* Zn-on-Al substitutional defect near the amorphous Al2O3/amorphous InGaZn4O7 heterointerface, site in the amorphous Al2O3 film, 0.9 Å off interface 1, CN = 4 (O): HISS (remark: one site in one model; shallow levels aren't counted) equilibrium charge state for EF = E_VBM of a-InGaZn4O7 0.00 e, charge state of lowest formation energy at the conduction band minimum of amorphous InGaZn4O7 -1 e